Calculated properties

1. slab model of the monoclinic Hf0.5Zr0.5O2 (-101) surface (P21/c, free-standing, 8 cation layers), 35 Å² surface cell with 1 × (3 O replaced with 2 N) on top and the same number on the bottom, alternating planes of Hf and Zr: r2SCAN+rVV10 (remark: not checked against measurements) percent change in the distance between cation planes 1 and 2 with respect to the bulk (counting inward from each surface and averaging the two) -18.7 %, percent change in the distance between cation planes 2 and 3 with respect to the bulk (counting inward from each surface and averaging the two) -2.8 %, percent change in the distance between cation planes 3 and 4 with respect to the bulk (counting inward from each surface and averaging the two) 4.4 %, percent change in the distance between cation planes 4 and 5 with respect to the bulk (counting inward from each surface and averaging the two) -0.3 %